[HSE06 on r²SCAN+rVV10 geometries] free-standing TiO₂ in the rutile structure (P42/mnm, (100) slab, thickness = 6 cation layers), relaxed in-plane lattice parameters, as-cut surface areas, clean surfaces (remark: not checked against measurements; the k-mesh can miss a band edge): average ionization potential of the two surfaces = 8.75 eV, electron affinity E_vac − E_C (avg. of both sides) = 4.98 eV, calculated E_g (counting any surface states) = 3.77 eV
[scalar-relativistic LDA] isolated neutral Y–W diatomic system, lowest-lying state found, measured from the free-atom dissociation limit (remark: not checked against measurements): interatomic potential at 0.35 Å = 9718.8 eV, interatomic potential at 0.4 Å = 6669.1 eV, interatomic potential at 0.45 Å = 4689.2 eV, interatomic potential at 0.5 Å = 3319.8 eV, interatomic potential at 0.6 Å = 1738.5 eV, interatomic potential at 0.7 Å = 986.8 eV